First-principles data

P21/c-phase ZrO₂ doped with strontium (3.12% of cations), with oxygen vacancies on 1.56% of oxygen sites for charge compensation and on another 1.56% without compensation, zero stress, one Zr₃₁SrO₆₂ special quasirandom structure (SQS) / r2SCAN+rVV10 / effective coordination number of Sr: 5.2 / mean bond length of Sr: 2.451 Å / effective coordination number of Zr: 6.5 / mean bond length of Zr: 2.139 Å / effective coordination number of O: 3.4 / mean bond length of O: 2.141 Å
antipolar orthorhombic (Pbca) ZrO2 with Sr on 6.25% of the cation sites and Mo on 6.25% of the cation sites, stress-free, one quasi-random Zr28Sr2Mo2O64 cell / r2SCAN+rVV10 / effective coordination number of Sr: 6.9 / mean bond length of Sr: 2.398 Å / effective coordination number of Zr: 6.7 / mean bond length of Zr: 2.147 Å / effective coordination number of Mo: 6.4 / mean bond length of Mo: 1.974 Å